Calculated properties

1. hawleyite (cadmium sulfide): PBEsol on HSE06 bands + spin-orbit coupling 300 K electron mobility averaged over x, y and z 384.9 cm²/Vs, electron mobility μn (avg. in strained plane, T = 300 K) 384.9 cm²/Vs, out-of-plane component of the electron mobility μn under in-plane strain (300 K) 384.9 cm²/Vs, directionally averaged hole mobility at 300 K 29.57 cm²/Vs, 300 K average hole mobility in the plane of the applied strain 29.57 cm²/Vs, 300 K hole mobility in the direction normal to the strained plane 29.57 cm²/Vs [measured: electron mobility = 20 cm²/(V s) (sphalerite); CdS (wurtzite, P63mc): hole mobility = 50 cm²/(V s) (300 K)]
2. B₃N₂P (I4̄m2), +2% biaxial strain in the (100) plane: PBEsol on HSE06 bands + spin-orbit coupling 300 K electron mobility averaged over x, y and z 397.1 cm²/Vs, electron mobility μn (avg. in strained plane, T = 300 K) 399.8 cm²/Vs, out-of-plane component of the electron mobility μn under in-plane strain (300 K) 391.6 cm²/Vs, directionally averaged hole mobility at 300 K 84.42 cm²/Vs, 300 K average hole mobility in the plane of the applied strain 7.377 cm²/Vs, 300 K hole mobility in the direction normal to the strained plane 238.5 cm²/Vs
3. Ga2AlN3 (I-4m2), -1% biaxial strain in the (001) plane: PBEsol on HSE06 bands + spin-orbit coupling 300 K electron mobility averaged over x, y and z 1169 cm²/Vs, electron mobility μn (avg. in strained plane, T = 300 K) 1158 cm²/Vs, out-of-plane component of the electron mobility μn under in-plane strain (300 K) 1192 cm²/Vs, directionally averaged hole mobility at 300 K 85.01 cm²/Vs, 300 K average hole mobility in the plane of the applied strain 91.68 cm²/Vs, 300 K hole mobility in the direction normal to the strained plane 71.67 cm²/Vs
4. rock-salt barium selenide, -0.5% biaxial strain in the (001) plane: PBEsol on HSE06 bands + spin-orbit coupling (remark: doubtful) 300 K electron mobility averaged over x, y and z 42.21 cm²/Vs, electron mobility μn (avg. in strained plane, T = 300 K) 42.05 cm²/Vs, out-of-plane component of the electron mobility μn under in-plane strain (300 K) 42.53 cm²/Vs
5. NaInSe2 (R-3m), at 1 GPa: PBEsol on HSE06 bands + spin-orbit coupling 300 K electron mobility averaged over x, y and z 86.09 cm²/Vs, basal-plane electron mobility at 300 K 93.99 cm²/Vs, electron mobility along the c axis at 300 K 70.30 cm²/Vs, directionally averaged hole mobility at 300 K 12.02 cm²/Vs, in-plane (ab) hole mobility at 300 K 16.63 cm²/Vs, 300 K hole mobility along the crystallographic c axis 2.805 cm²/Vs
6. AlBaSiH (P3m1): PBEsol on HSE06 bands + spin-orbit coupling (remark: doubtful) 300 K electron mobility averaged over x, y and z 123.1 cm²/Vs, basal-plane electron mobility at 300 K 161.9 cm²/Vs
7. zinc-blende ZnS (F-43m): PBEsol on HSE06 bands + spin-orbit coupling 300 K electron mobility averaged over x, y and z 459.9 cm²/Vs, electron mobility μn (avg. in strained plane, T = 300 K) 459.9 cm²/Vs, out-of-plane component of the electron mobility μn under in-plane strain (300 K) 459.9 cm²/Vs, directionally averaged hole mobility at 300 K 48.09 cm²/Vs, 300 K average hole mobility in the plane of the applied strain 48.09 cm²/Vs, 300 K hole mobility in the direction normal to the strained plane 48.09 cm²/Vs [measured: electron mobility = 0.014 m²/(V s) (zincblende, 293 K), hole mobility = 10 cm²/(V s) (β, zincblende)]
8. Al₂GaScN₄ (P4̄2m), +1.2% biaxial strain in the (001) plane: PBEsol on HSE06 bands + spin-orbit coupling 300 K electron mobility averaged over x, y and z 671.3 cm²/Vs, electron mobility μn (avg. in strained plane, T = 300 K) 635.7 cm²/Vs, out-of-plane component of the electron mobility μn under in-plane strain (300 K) 742.5 cm²/Vs
9. zinc-blende gallium antimonide (F4̄3m), +2.25% uniaxial strain along [111]: PBEsol on HSE06 bands + spin-orbit coupling 300 K electron mobility averaged over x, y and z 41740 cm²/Vs, electron mobility μe in the loading direction at T = 300 K 39940 cm²/Vs, electron mobility μe at 300 K averaged over directions normal to the stress axis 42640 cm²/Vs, directionally averaged hole mobility at 300 K 2705 cm²/Vs, hole mobility parallel to the applied stress at 300 K 681.8 cm²/Vs, 300 K mobility of holes averaged over directions perpendicular to the stress 3717 cm²/Vs [measured: unstrained GaSb (F-43m): electron mobility = 0.5 m²/(V s) (300 K, pure); unstrained GaSb (zincblende, F-43m): hole mobility = 1000 cm²/(V s)]
10. MgGeN2 (R3m): PBEsol on HSE06 bands + spin-orbit coupling 300 K electron mobility averaged over x, y and z 882.8 cm²/Vs, basal-plane electron mobility at 300 K 983.2 cm²/Vs, electron mobility along the c axis at 300 K 681.9 cm²/Vs, electron mobility μn (avg. in strained plane, T = 300 K) 983.2 cm²/Vs, out-of-plane component of the electron mobility μn under in-plane strain (300 K) 681.9 cm²/Vs
11. zinc germanium nitride (R3̄m), -0.5% biaxial strain in the (0001) plane: PBEsol on HSE06 bands + spin-orbit coupling 300 K electron mobility averaged over x, y and z 227.9 cm²/Vs, electron mobility μn (avg. in strained plane, T = 300 K) 241.8 cm²/Vs, out-of-plane component of the electron mobility μn under in-plane strain (300 K) 200.1 cm²/Vs, directionally averaged hole mobility at 300 K 66.78 cm²/Vs, 300 K average hole mobility in the plane of the applied strain 53.09 cm²/Vs, 300 K hole mobility in the direction normal to the strained plane 94.18 cm²/Vs [measured: ZnGeN2 (phase not stated): electron mobility = 17 cm²/(V s) (highest obtained, unintentionally n-type, defective film on sapphire)]
12. MgZnSSe (P3m1), -1% biaxial strain in the (0001) plane: PBEsol on HSE06 bands + spin-orbit coupling 300 K electron mobility averaged over x, y and z 322.9 cm²/Vs, electron mobility μn (avg. in strained plane, T = 300 K) 326.6 cm²/Vs, out-of-plane component of the electron mobility μn under in-plane strain (300 K) 315.6 cm²/Vs, directionally averaged hole mobility at 300 K 24.79 cm²/Vs, 300 K average hole mobility in the plane of the applied strain 34.57 cm²/Vs, 300 K hole mobility in the direction normal to the strained plane 5.232 cm²/Vs
13. rock-salt calcium telluride, -1% biaxial strain in the (001) plane: PBEsol on HSE06 bands + spin-orbit coupling 300 K electron mobility averaged over x, y and z 103.5 cm²/Vs, electron mobility μn (avg. in strained plane, T = 300 K) 103.7 cm²/Vs, out-of-plane component of the electron mobility μn under in-plane strain (300 K) 103.2 cm²/Vs, directionally averaged hole mobility at 300 K 86.11 cm²/Vs, 300 K average hole mobility in the plane of the applied strain 88.29 cm²/Vs, 300 K hole mobility in the direction normal to the strained plane 81.74 cm²/Vs
14. GeC (R-3m), +1.2% uniaxial strain along [0001]: PBEsol on HSE06 bands + spin-orbit coupling (remark: doubtful) 300 K electron mobility averaged over x, y and z 474.3 cm²/Vs, electron mobility μe in the loading direction at T = 300 K 632.4 cm²/Vs, directionally averaged hole mobility at 300 K 532.3 cm²/Vs, hole mobility parallel to the applied stress at 300 K 98.99 cm²/Vs, 300 K mobility of holes averaged over directions perpendicular to the stress 749.0 cm²/Vs
15. AlSb (F-43m): PBEsol on HSE06 bands + spin-orbit coupling 300 K electron mobility averaged over x, y and z 344.4 cm²/Vs, electron mobility μn (avg. in strained plane, T = 300 K) 344.4 cm²/Vs, out-of-plane component of the electron mobility μn under in-plane strain (300 K) 344.4 cm²/Vs, directionally averaged hole mobility at 300 K 463.7 cm²/Vs, 300 K average hole mobility in the plane of the applied strain 463.7 cm²/Vs, 300 K hole mobility in the direction normal to the strained plane 463.7 cm²/Vs [measured: electron mobility = 200 cm²/(V s) (298 K), hole mobility = 0.042 m²/(V s) (300 K, pure)]
16. AlInN₂ (R3m), +1% biaxial strain in the (0001) plane: PBEsol on HSE06 bands + spin-orbit coupling 300 K electron mobility averaged over x, y and z 1281 cm²/Vs, electron mobility μn (avg. in strained plane, T = 300 K) 1238 cm²/Vs, out-of-plane component of the electron mobility μn under in-plane strain (300 K) 1367 cm²/Vs, directionally averaged hole mobility at 300 K 53.01 cm²/Vs, 300 K average hole mobility in the plane of the applied strain 72.05 cm²/Vs, 300 K hole mobility in the direction normal to the strained plane 14.93 cm²/Vs
17. GaYScN₃ (P3m1): PBEsol on HSE06 bands + spin-orbit coupling 300 K electron mobility averaged over x, y and z 303.4 cm²/Vs, basal-plane electron mobility at 300 K 302.8 cm²/Vs, electron mobility along the c axis at 300 K 304.8 cm²/Vs, directionally averaged hole mobility at 300 K 148.7 cm²/Vs, in-plane (ab) hole mobility at 300 K 64.62 cm²/Vs, 300 K hole mobility along the crystallographic c axis 316.9 cm²/Vs
18. SnO2 (P-3m1): PBEsol on HSE06 bands + spin-orbit coupling 300 K electron mobility averaged over x, y and z 325.9 cm²/Vs, basal-plane electron mobility at 300 K 369.4 cm²/Vs, electron mobility along the c axis at 300 K 238.8 cm²/Vs [measured: SnO2 (P42/mnm): electron mobility = 260 cm²/(V s); SnO2 (phase not stated): electron mobility = 240 cm²/(V s) (single crystal, 300 K, typical single-crystal value)]
19. rutile germanium dioxide (P4₂/mnm), +1.5% biaxial strain in the (001) plane: PBEsol on HSE06 bands + spin-orbit coupling 300 K electron mobility averaged over x, y and z 348.4 cm²/Vs, electron mobility μn (avg. in strained plane, T = 300 K) 309.8 cm²/Vs, out-of-plane component of the electron mobility μn under in-plane strain (300 K) 425.8 cm²/Vs
20. ScGaN₂ (P3m1): PBEsol on HSE06 bands + spin-orbit coupling 300 K electron mobility averaged over x, y and z 675.2 cm²/Vs, basal-plane electron mobility at 300 K 835.6 cm²/Vs, electron mobility along the c axis at 300 K 354.3 cm²/Vs
21. ZnCdSe₂ (P4̄m2), -1% uniaxial strain along [001]: PBEsol on HSE06 bands + spin-orbit coupling 300 K electron mobility averaged over x, y and z 750.6 cm²/Vs, electron mobility μe in the loading direction at T = 300 K 730.9 cm²/Vs, electron mobility μe at 300 K averaged over directions normal to the stress axis 760.5 cm²/Vs, directionally averaged hole mobility at 300 K 63.48 cm²/Vs, hole mobility parallel to the applied stress at 300 K 52.01 cm²/Vs, 300 K mobility of holes averaged over directions perpendicular to the stress 69.21 cm²/Vs
22. zinc-blende CdSe (F-43m), at 4 GPa: PBEsol on HSE06 bands + spin-orbit coupling 300 K electron mobility averaged over x, y and z 780.8 cm²/Vs, directionally averaged hole mobility at 300 K 63.15 cm²/Vs [measured: CdSe (zincblende, F-43m) at ambient pressure: hole mobility = 10 cm²/(V s) (intrinsic); CdSe (β, F-43m) at ambient pressure: electron mobility = 500 cm²/(V s) (single crystal, 300 K, largest measured, nearly pure)]
23. wurtzite zinc oxide (P6₃mc): PBEsol on HSE06 bands + spin-orbit coupling 300 K electron mobility averaged over x, y and z 316.2 cm²/Vs, basal-plane electron mobility at 300 K 340.7 cm²/Vs, electron mobility along the c axis at 300 K 267.1 cm²/Vs, electron mobility μn (avg. in strained plane, T = 300 K) 340.7 cm²/Vs, out-of-plane component of the electron mobility μn under in-plane strain (300 K) 267.1 cm²/Vs [measured: electron mobility = 200 cm²/(V s) (wurtzite, bulk), electron mobility = 150 cm²/(V s) (in the basal plane), electron mobility = 170 cm²/(V s) (wurtzite, single crystal, along c, 300 K, Hall mobility)]
24. BeZnSeTe (R3m): PBEsol on HSE06 bands + spin-orbit coupling 300 K electron mobility averaged over x, y and z 824.9 cm²/Vs, basal-plane electron mobility at 300 K 822.4 cm²/Vs, electron mobility along the c axis at 300 K 829.9 cm²/Vs, electron mobility μn (avg. in strained plane, T = 300 K) 822.4 cm²/Vs, out-of-plane component of the electron mobility μn under in-plane strain (300 K) 829.9 cm²/Vs, directionally averaged hole mobility at 300 K 242.7 cm²/Vs
25. aluminum hydride (R3̄c), +1% biaxial strain in the (10-10) plane: PBEsol on HSE06 bands + spin-orbit coupling 300 K electron mobility averaged over x, y and z 643.8 cm²/Vs, electron mobility μn (avg. in strained plane, T = 300 K) 745.5 cm²/Vs, out-of-plane component of the electron mobility μn under in-plane strain (300 K) 440.3 cm²/Vs
26. AlScN₂ (P4̄m2): PBEsol on HSE06 bands + spin-orbit coupling (remark: doubtful) 300 K electron mobility averaged over x, y and z 276.3 cm²/Vs, basal-plane electron mobility at 300 K 295.3 cm²/Vs, electron mobility along the c axis at 300 K 238.4 cm²/Vs
27. GaSrGeH (P3m1), +0.5% biaxial strain in the (0001) plane: PBEsol on HSE06 bands + spin-orbit coupling 300 K electron mobility averaged over x, y and z 216.9 cm²/Vs, electron mobility μn (avg. in strained plane, T = 300 K) 293.6 cm²/Vs, out-of-plane component of the electron mobility μn under in-plane strain (300 K) 63.54 cm²/Vs, directionally averaged hole mobility at 300 K 363.1 cm²/Vs, 300 K average hole mobility in the plane of the applied strain 420.8 cm²/Vs, 300 K hole mobility in the direction normal to the strained plane 247.6 cm²/Vs
28. Zn₂SSe (P4̄m2), +4.5% biaxial strain in the (001) plane: PBEsol on HSE06 bands + spin-orbit coupling 300 K electron mobility averaged over x, y and z 503.8 cm²/Vs, electron mobility μn (avg. in strained plane, T = 300 K) 504.1 cm²/Vs, out-of-plane component of the electron mobility μn under in-plane strain (300 K) 503.3 cm²/Vs, directionally averaged hole mobility at 300 K 86.26 cm²/Vs, 300 K average hole mobility in the plane of the applied strain 69.25 cm²/Vs, 300 K hole mobility in the direction normal to the strained plane 120.3 cm²/Vs
29. zinc-blende boron phosphide (F4̄3m), -0.75% biaxial strain in the (110) plane: PBEsol on HSE06 bands + spin-orbit coupling 300 K electron mobility averaged over x, y and z 1370 cm²/Vs, electron mobility μn (avg. in strained plane, T = 300 K) 985.1 cm²/Vs, out-of-plane component of the electron mobility μn under in-plane strain (300 K) 2139 cm²/Vs, directionally averaged hole mobility at 300 K 1363 cm²/Vs, 300 K average hole mobility in the plane of the applied strain 1677 cm²/Vs, 300 K hole mobility in the direction normal to the strained plane 735.0 cm²/Vs [measured: unstrained BP (F-43m): hole mobility = 500 cm²/(V s) (300 K, drift mobility, purest material); unstrained BP (zincblende, F-43m): electron mobility = 120 cm²/(V s)]
30. AlBNAs (R3m): PBEsol on HSE06 bands + spin-orbit coupling 300 K electron mobility averaged over x, y and z 386.9 cm²/Vs, basal-plane electron mobility at 300 K 364.4 cm²/Vs, electron mobility along the c axis at 300 K 431.8 cm²/Vs, electron mobility μn (avg. in strained plane, T = 300 K) 364.4 cm²/Vs, out-of-plane component of the electron mobility μn under in-plane strain (300 K) 431.8 cm²/Vs
31. B1 barium sulfide, at 4 GPa: PBEsol on HSE06 bands + spin-orbit coupling 300 K electron mobility averaged over x, y and z 52.61 cm²/Vs
32. rhombohedral aluminum carbide, -0.5% biaxial strain in the (0001) plane: PBEsol on HSE06 bands + spin-orbit coupling 300 K electron mobility averaged over x, y and z 282.4 cm²/Vs, electron mobility μn (avg. in strained plane, T = 300 K) 342.3 cm²/Vs, out-of-plane component of the electron mobility μn under in-plane strain (300 K) 162.6 cm²/Vs, directionally averaged hole mobility at 300 K 23.05 cm²/Vs, 300 K average hole mobility in the plane of the applied strain 29.16 cm²/Vs, 300 K hole mobility in the direction normal to the strained plane 10.83 cm²/Vs